Simulation summary

At the PBEsol level, LaCo2Ga2B [P4/mmm, tetragonal] (under +2.25% shear between [100] and [001]) (remark: without LO-TO splitting) shows an ω_max(Γ) of 560 cm⁻¹.
At the r2SCAN level, VMo3 [Fm-3m, cubic] (remark: without LO-TO splitting) shows an ω_max(Γ) of 282 cm⁻¹.
At the WC level, Mg3SnO [Pm-3m] (on the lattice of Mg3GeO) (remark: without LO-TO splitting) shows an ω_max(Γ) of 417 cm⁻¹.
At the rev-vdW-DF2 level, Pt2SeS [Fmmm] (remark: without LO-TO splitting) shows an ω_max(Γ) of 385 cm⁻¹.
At the HSE06 level, La2PtZnN [P4/mmm] (remark: without LO-TO splitting) shows an ω_max(Γ) of 601 cm⁻¹.
At the optB88-vdW level, ZrV4W [F-43m] (remark: without LO-TO splitting) shows an ω_max(Γ) of 342 cm⁻¹.
At the PBEsol level, LiIn5 [P4/mmm] (remark: without LO-TO splitting) shows an ω_max(Γ) of 270 cm⁻¹.
According to HSE06, Ca2BiSb2 [Immm, orthorhombic] ((100) biaxial strain, ε∥ = +2.4%, ε⊥ = 0) (remark: without LO-TO splitting) has an ω_max(Γ) of 167 cm⁻¹.
According to PBEsol, Sc4TiC4 [I4/m, tetragonal] (remark: without LO-TO splitting) has an ω_max(Γ) of 607 cm⁻¹.
At the HSE06+D3(BJ) level, TiSn2S3Se3 [P3m1, trigonal] (using the ZrSn2S3Se3 cell parameters) (remark: without LO-TO splitting) shows an ω_max(Γ) of 347 cm⁻¹.
According to r2SCAN, KTaO3 [Pm-3m, cubic] (under +2.4% shear between [001] and [110]) (remark: without LO-TO splitting) has an ω_max(Γ) of 542 cm⁻¹. As measured, unstrained KTaO3 (cubic perovskite, Pm-3m) has a highest zone-centre phonon of 838 cm⁻¹ (232 K, infrared reflectance).
According to rev-vdW-DF2, SiAsS [P-1] (+1.2% uniaxial strain along [100]) (remark: doubtful: it relaxed to a cell whose proportions differ from the given one's by over 8%; without LO-TO splitting) has an ω_max(Γ) of 518 cm⁻¹.
At the r2SCAN level, Cs2ZnF5 [P4/mmm, tetragonal] (+1% isotropic strain within the (001) plane) (remark: without LO-TO splitting) shows an ω_max(Γ) of 466 cm⁻¹.
According to PBEsol, Na2ZnSiS4 [I-4] (remark: without LO-TO splitting) has an ω_max(Γ) of 512 cm⁻¹.
At the PBEsol level, TiCo4Cu3 [I4/mmm, tetragonal] (remark: without LO-TO splitting) shows an ω_max(Γ) of 301 cm⁻¹.
At the MACE-MPA-0 (machine-learned potential) level, CuAgZnSiSTe3 [P1, triclinic] (+0.8% isotropic strain within the (001) plane) (remark: without LO-TO splitting) shows an ω_max(Γ) of 379 cm⁻¹.
According to PBEsol, HfZr2NbN4 [Pmmm, orthorhombic] (remark: without LO-TO splitting) has an ω_max(Γ) of 562 cm⁻¹.
According to r2SCAN, BaSI [Immm, orthorhombic] (remark: without LO-TO splitting) has an ω_max(Γ) of 489 cm⁻¹.
According to r2SCAN, Nb3IrNi2 [P4/mmm, tetragonal] (using the Nb3IrPt2 cell parameters) (remark: without LO-TO splitting) has an ω_max(Γ) of 177 cm⁻¹.
According to r2SCAN, ordered Cd0.25Zn0.5Hg0.25Se0.25Te0.75 [Cm, monoclinic] (-1% isotropic strain within the (001) plane) (remark: without LO-TO splitting) has an ω_max(Γ) of 185 cm⁻¹.
At the r2SCAN level, Ba4GeS5 [I4, tetragonal] (remark: without LO-TO splitting) shows an ω_max(Γ) of 305 cm⁻¹.
According to PBEsol, ordered Zn0.5Cd0.25Hg0.25S0.75Se0.25 [Amm2, orthorhombic] ((100) biaxial strain, ε∥ = +2.25%, ε⊥ = 0) (remark: without LO-TO splitting) has an ω_max(Γ) of 279 cm⁻¹.
At the PBEsol level, Mg3N2 [P6_3/mmc, hexagonal] (+1% isotropic strain within the (0001) plane) (remark: without LO-TO splitting) shows an ω_max(Γ) of 679 cm⁻¹.
According to LDA, 1T-TiTe2 [P-3m1] (+3% shear strain between [1-100] and [11-20]) (remark: without LO-TO splitting) has an ω_max(Γ) of 278 cm⁻¹.